Calculated properties

tetragonal HfTi2Zn3 in P4/mmm, #123, Vac_Zn (q = 0) defect (next to 8 Ti and 6 Zn), 24-atom cell, from the pure elements by PBEsol => defect formation energy 1.97 eV
tetragonal WPt9Cu2 in P4/mmm, #123, Vac_Pt (q = 0) defect (site 1 of 4), 48-atom cell, from the pure elements by BEEF-vdW (remark: doubtful: it includes the strain energy of another functional's geometry) => defect formation energy 0.91 eV
trigonal ordered Mg0.25Cd0.5Hg0.25S in P3m1, #156, Vac_Mg (q = 0) defect, 32-atom cell, from the pure elements by r2SCAN => defect formation energy 6.14 eV
Ra2CdBi2 in Ibam, neutral Bi vacancy, 30-atom cell, from the pure elements by HSE06 (remark: doubtful: it includes the strain energy of another functional's geometry) => defect formation energy 2.37 eV
Na2AgPbCl6 in R3, neutral Ag-on-Na antisite (site 2 of 2), 30-atom cell, from the pure elements by HSE06 (remark: doubtful: it includes the strain energy of another functional's geometry) => defect formation energy 2.71 eV
trigonal Ca3PdGa3Ge2 in P31m, #157, Pd_Ge (q = 0) defect, 54-atom cell, from the pure elements by PBEsol => defect formation energy -0.21 eV
ScZr9In2 in P4/mmm, neutral Zr-on-In antisite, 24-atom cell, from the pure elements by rSCAN (remark: doubtful: it includes the strain energy of another functional's geometry) => defect formation energy 1.74 eV
SrBPO5 in P3121, neutral He interstitial, 24-atom cell, from the pure elements by MS2 (remark: doubtful: it includes the strain energy of another functional's geometry) => defect formation energy 0.86 eV
Hf4TiCrC4 in C2/m, neutral C vacancy (next to 1 Cr, 3 Hf and 2 Ti), 30-atom cell, from the pure elements by AM05 (remark: doubtful: it includes the strain energy of another functional's geometry) => defect formation energy 2.07 eV
2H-tin disulfide in P-3m1, #164, S_Sn (q = 0) defect, 27-atom cell, S-rich by r²SCAN+rVV10 (remark: doubtful: it includes the strain energy of another functional's geometry) => defect formation energy 1.58 eV
orthorhombic In5GaP3As3 in Pmm2, #25, Ga_i (q = 0) defect, 24-atom cell, from the pure elements by MACE-MPA-0 (machine-learned potential) => defect formation energy 1.93 eV
triclinic In7N6As in P1, #1, Vac_In (q = 0) defect (site 5 of 7), 28-atom cell, from the pure elements by r2SCAN => defect formation energy 3.15 eV
SrRuO3 in R-3c, neutral O vacancy, 30-atom cell, from the pure elements by PBEsol (remark: doubtful) => defect formation energy 3.60 eV
InAlAsSb in Pmn21, neutral In vacancy, 32-atom cell, from the pure elements by PBEsol => defect formation energy 3.06 eV
ZrSn2Se6, Se_Sn (q = 0) defect in a sheet, 36-atom cell, from the pure elements by TM (remark: doubtful: it includes the strain energy of another functional's geometry) => defect formation energy 1.69 eV
monoclinic Ga8N3P3Sb2 in Pm, #6, Ga_Sb (q = 0) defect (site 1 of 2), 32-atom cell, from the pure elements by r2SCAN => defect formation energy 0.53 eV